DFT results

| Formula | Symmetry | System | Theory | Result |
|---|---|---|---|---|
| Hg2ZnSeTe2 | Imm2 | (100) surface, 4.4 Å film | PBE+D3(BJ) | conduction band minimum below the vacuum level 3.80 eV |
| CrFeS2 | P-3m1 | - | PBE | lattice parameter a 3.478 Å; cell parameter along the c axis 5.643 Å; ρ 4.831 g/cm^3; nearest-neighbor distance averaged over all atoms 2.441 Å; avg. distance from Cr to its 6 NNs 2.428 Å |
| Ga7HgAs8 | Cm | close pair | PET-OMat-S (machine-learned potential) | E_int of the pair (< 0 for attraction) 0.146 eV |
| VTa2NbO8 | Cmm2 | - | PBE | lattice parameter a 6.778 Å; b-axis lattice constant 6.850 Å; cell parameter along the c axis 6.049 Å; ρ 7.494 g/cm^3; nearest-neighbor distance averaged over all atoms 2.011 Å; avg. distance from Ta to its 6 NNs 2.023 Å |